With r²SCAN+SOC, we obtain for a neutral Pt vacancy defect in LaPt2Al3 [P6/mmm, no. 191] (36 atoms per supercell) a density of states N(E) averaged over approximately E_F ± 0.4 eV of 0.489 states/eV per atom.
With r2SCAN, we obtain for the (010) surface of AgAl3 [Pmmn] (4.0 Å film) a calculated E_gap of 0.0 eV.
With BLYP, we obtain for the (010) surface of Mg2AgInSe4 [Cm, no. 8] (6.4-Å-thick slab) a valence band maximum below the vacuum level of 4.8 eV.
Calculations on the (010) surface of Sr2AuCu [P2_1/m, no. 11] (8.9-Å-thick slab) with HSE06 yield a work function Φ of 2.8 eV.
With r2SCAN, we obtain for Ti replacing Al in Ca4Al6O13 [I-43m, no. 217] (1 in every 12 substituted) a cell length a of 8.824 angstrom, an avg. dopant–NN distance (4 neighbors) of 1.918 angstrom and a relative change in mean atomic volume of 0.510 %.
With HSE06+D3(BJ), we obtain for neutral H in an interstitial position in VMo2NbS8 [Cm, no. 8] (24 atoms per supercell) a density of states N(E) averaged over approximately E_F ± 0.4 eV of 0.257 states/eV per atom.
With r²SCAN+D4, we obtain for a neutral S vacancy defect in Zn3STe2 [P6_3mc, no. 186] (supercell size: 36 atoms, reference: pure elements) (remark: doubtful: it includes the strain energy of another functional's geometry) an E_f of 3.6 eV.
Calculations on the (100) surface of Cu2InAlTe4 [I-42m, no. 121] (15.2-Å-thick slab) with HSE06 yield an average distance from each atom to its closest neighbor of 2.614 angstrom, a slab thickness between the outermost nuclei of 15.10 angstrom and a minimum interatomic distance of 2.530 angstrom.
Calculations on a substitutional Nb atom in Al [Immm, no. 71] (1 in every 48 substituted) with r2SCAN yield a density of states N(E) averaged over approximately E_F ± 0.4 eV of 0.397 states/eV per atom.
With HSE06, we obtain for Se replacing P (next to 4 Al) in Al3BP2As2 [Pmm2, no. 25] (1 in every 18 substituted) a calculated largest gap near E_F of 1.342 eV and a calculated electronic gap between occupied and empty levels of 0.000 eV.
With MS-PBEl, we obtain for a neutral Al interstitial in MnAl5 [P2_1/m, no. 11] (36-atom host supercell, Al-rich regime) (remark: doubtful: it includes the strain energy of another functional's geometry) an E_f of 1.5 eV.
Calculations on Sc replacing Y in a sheet of Y2CI2 (1 in every 14 substituted) with r²SCAN+D3(BJ) yield a substitution energy E_sub of 0.4 eV.
With rev-vdW-DF2, we obtain for neutral P on the Pt site (11-fold site) in Pt5CdP [P4/mmm, no. 123] (28 atoms per supercell) a density of states N(E) averaged over approximately E_F ± 0.4 eV of 0.336 states/eV per atom.
With r²SCAN+SOC, we obtain for a neutral Cd vacancy (site 2 of 3) in Cd3Hg4ZnTe8 [Pm] (32-atom cell, from the pure elements) (remark: doubtful: it includes the strain energy of another functional's geometry) an E_f of 2.3 eV.
Calculations on Er replacing Gd in hexagonal Gd2O3 [P-3m1, no. 164] (1 in every 12 substituted) with PBEsol yield a cell length a of 3.696 angstrom, a unit-cell edge length c of 5.825 angstrom, an avg. dopant–NN distance (7 neighbors) of 2.361 angstrom and a relative change in mean atomic volume of -0.520 %.
With SG4, we obtain for Te replacing Sb (site 2 of 2) in a sheet of InSbSe (1 in every 12 substituted) (remark: doubtful) a work function Φ of 3.7 eV.
With HSE06, we obtain for Zr3RuLiZn [I4/mmm, no. 139] a K_0 of 113 GPa.
With HSE06, we obtain for a sheet of MnGeTe3 [R-3, no. 148] (2-layer slab) a density of states N(E) averaged over approximately E_F ± 0.2 eV of 0.364 states/eV per atom, a near-E_F spin polarization of 99.94 % and a highest spin moment of any atom of 4.467 μ_B.
With PBEsol, we obtain for Y2Cu2Ga [Cmmm, no. 65] a lowest q = 0 optical phonon frequency ν_opt (minus sign if imaginary) of 86.21 cm⁻¹.
Calculations on HMnNiO3 [Cmc2_1, no. 36] with PBEsol yield a highest spin moment of any atom of 3.165 μ_B.
Calculations on the (001) surface of Pt6Cu5As [Immm, no. 71] (5.9-Å-thick slab) with BEEF-vdW (remark: doubtful) yield a density of states N(E) averaged over approximately E_F ± 0.2 eV of 0.492 states/eV per atom.
Calculations on a neutral N vacancy defect (site 1 of 4) in In5AlN4As2 [P3m1, no. 156] (supercell size: 36 atoms, reference: pure elements) with BEEF-vdW (remark: doubtful: it includes the strain energy of another functional's geometry) yield an E_f of 0.2 eV.
With LDA, we obtain for a neutral Se vacancy defect (site 5 of 5) in TiSn4Se10 [P-3m1, no. 164] (supercell size: 45 atoms, reference: pure elements) (remark: doubtful: it includes the strain energy of another functional's geometry) an E_f of 1.2 eV.
Calculations on the (11-20) surface of MoAs [P-6m2, no. 187] (5.0-Å-thick slab) with LDA yield a work function Φ of 4.9 eV.
Calculations on Sc replacing Nb (14-fold site) in Nb4W2Mo3 [P-3m1, no. 164] (1 in every 16 substituted) with r2SCAN (remark: doubtful: the average over energy may be far from the value at the Fermi level itself, and can even change the other way) yield a density of states N(E) averaged over approximately E_F ± 0.4 eV of 0.663 states/eV per atom.
Calculations on Pd2Ni [P-1, no. 2] with EV93 yield a magnetization M of 0.5 μ_B/atom.
With PBEsol, we obtain for Sb replacing Al in Ti4AlN3 [P6_3/mmc, no. 194] (16.7% Sb-doped) a calculated electronic gap between occupied and empty levels of 0.000 eV.
With PET-MAD-S 1.6 (machine-learned potential), we obtain for Li replacing Pd (14-fold site) in Pd5AuIn3 [P6_3/mcm, no. 193] (1 in every 20 substituted) a substitution energy E_sub of -0.1 eV.
With HSE06, we obtain for the (10-10) surface of La3Rh2NiSn3 [P-62m, no. 189] (6.5-Å-thick slab) a density of states N(E) averaged over approximately E_F ± 0.2 eV of 0.331 states/eV per atom.
Calculations on Co3NiAl3 [R3m, no. 160] with r2SCAN yield a density of states N(E) averaged over approximately E_F ± 0.4 eV of 0.803 states/eV per atom, a near-E_F spin polarization of -57.06 % and a highest spin moment of any atom of 1.739 μ_B.
Calculations on neutral Ar in an interstitial position in ZrVO4 [C2/m, no. 12] (36 atoms per supercell) with r2SCAN yield a calculated electronic gap between occupied and empty levels of 0.925 eV.
With mBEEF, we obtain for Ti4AuN3 [P63/mmc] a density of states N(E) averaged over approximately E_F ± 0.4 eV of 0.440 states/eV per atom.